| compound | symmetry | case | functional | remark | result |
|---|---|---|---|---|---|
| Cs2I6NaV | P-3m1, trigonal | +4.5% shear deformation between [1-100] and [0001] | WC | doubtful: the average over energy may be far from the value at the Fermi level itself, and can even change the other way | N(E) within ~0.2 eV of EF 0.730 states/eV per atom |
| CaMnIrGe2 | I-4m2 | - | HISS | - | N(E) within ~0.2 eV of EF 0.321 states/eV per atom; spin polarisation in the vicinity of the Fermi level 18.29 %; largest single-site spin moment (m_max) 4.014 μB |
| Ag2AuIn6Pd | P2, monoclinic | - | r2SCAN meta-GGA | doubtful: the k-mesh, or the interpolation on it, may be too coarse | N(E) within ~0.2 eV of EF 0.340 states/eV per atom |
| FeIr4Ru | P2/m, monoclinic | - | TASK | - | N(E) within ~0.2 eV of EF 0.882 states/eV per atom; spin polarisation in the vicinity of the Fermi level 16.54 %; largest single-site spin moment (m_max) 3.312 μB |
| Ga2In | I4/mmm, tetragonal | +3% strain along [100], no Poisson relaxation | DFT (PBEsol) | doubtful: the k-mesh, or the interpolation on it, may be too coarse | N(E) within ~0.2 eV of EF 0.390 states/eV per atom; Fermi velocity averaged over the Fermi surface 11.66 10⁵ m/s; E_strain 3.888 meV atom⁻¹; longitudinal stress in uniaxial tension (+) or compression (−) 1.967 GPa |
| Cu4In3Sn3 | P3m1, trigonal | with the lattice vectors of Au4In3Sn3 | DFT (PBEsol) | doubtful | N(E) within ~0.2 eV of EF 0.378 states/eV per atom |
| Al6MoW2 | C222, orthorhombic | at 6 GPa | DFT-LDA | - | N(E) within ~0.2 eV of EF 0.692 states/eV per atom |
| Co4Ni2Pd3 | Immm, orthorhombic | - | DFT (PBEsol) | - | N(E) within ~0.2 eV of EF 0.822 states/eV per atom; spin polarisation in the vicinity of the Fermi level -65.35 %; largest single-site spin moment (m_max) 1.843 μB |